DFT results

Q: What does TASK give for TiMo3Se6Te2 (Imm2)?
A: The near-Fermi-level density of states (DOS, window half-width ≈ 0.4 eV) is 0.425 states/eV per atom.

Task: estimate the DFT (PBEsol) result for hexagonal Zr<sub>3</sub>InN<sub>2</sub> (zirconium indium nitride) (No. 194).
Answer: near-Fermi-level density of states (DOS, window half-width ≈ 0.4 eV) 0.481 states/eV per atom

Q: What does DFT (PBEsol) give for rhombohedral InSc<sub>2</sub>B<sub>2</sub>N<sub>5</sub> (No. 160) (1.5 GPa)?
A: The cell volume per atom is 11.3 Å³/atom.

Q: What does r2SCAN meta-GGA give for tetragonal bismuth oxytelluride (No. 139)?
A: The cell volume per atom is 20.3 Å³/atom.

Task: estimate the DFT (PBEsol) result for rhombohedral Ti-Mo compound Ti<sub>4</sub>Mo<sub>3</sub> (No. 166).
Answer: cell volume per atom 15.6 Å³/atom

Task: estimate the DFT (PBEsol) result for Tl3MnCl5 (I4/mcm).
Answer: K<sub>0</sub> 21 GPa

Task: estimate the r2SCAN meta-GGA result for Lu2S2Te (P-3m1) (remark: without LO-TO splitting).
Answer: highest-frequency Γ mode without LO–TO splitting 292 cm-1

Task: estimate the DFT (PBEsol) result for cubic lithium tetracyanoborate (No. 215).
Answer: cell volume per atom 16.6 Å³/atom

Q: What does r2SCAN meta-GGA give for tetragonal MnInGe (manganese indium germanide) (No. 107)?
A: The cell volume per atom is 18.9 Å³/atom.

Task: estimate the SevenNet-0+D3(BJ) (machine-learned potential) result for trigonal Ba<sub>2</sub>CaSe<sub>3</sub> (barium calcium selenide) (No. 164) (same cell size and shape as Ba<sub>2</sub>CaS<sub>3</sub>).
Answer: Voigt–Reuss–Hill shear modulus 25.94 GPa, Young's modulus (Voigt–Reuss–Hill average) 69.33 GPa, elastic constant C<sub>11</sub> 102.8 GPa, elastic constant C<sub>12</sub> 45.82 GPa, elastic constant C<sub>13</sub> 61.89 GPa and elastic constant C<sub>33</sub> 90.31 GPa

Task: estimate the PET-OMat-S (machine-learned potential) result for trigonal W-Co-Rh-Al compound W<sub>4</sub>CoRhAl<sub>6</sub> (No. 164).
Answer: cell volume per atom 14.2 Å³/atom

Task: estimate the CHGNet 0.3.0 (machine-learned potential) result for B2 LuZn (Pm-3m) (-2.4% biaxial strain in the (001) plane, other dimensions held).
Answer: elastic strain energy 9.646 meV/atom and average in-plane normal stress (+ tensile, − compressive) -3.197 GPa

Task: estimate the HSE06 hybrid DFT result for rhombohedral Mg<sub>3</sub>HgSTe<sub>3</sub> (No. 160).
Answer: theoretical E<sub>g</sub> 1.30 eV

Q: What does LAK give for In3Al2N2P3 (R3m) (-1% biaxial strain in the (0001) plane)?
A: The theoretical E<sub>g</sub> is 0.00 eV.

Task: estimate the DFT (PBEsol) result for SrCaSe4 (Cmmm).
Answer: near-Fermi-level density of states (DOS, window half-width ≈ 0.4 eV) 0.346 states/eV per atom and energy difference ΔE with respect to the C2/m ordered configuration -3.887 meV/atom

Q: What does SevenNet-l3i5 (machine-learned potential) give for cubic Au-Co compound Au<sub>7</sub>Co (No. 225) (remark: not the ground state)?
A: The cell volume per atom is 17.3 Å³/atom.